Li2MgCl2Br2 in Cmmm by HSE -> formation energy -1.8 eV per atom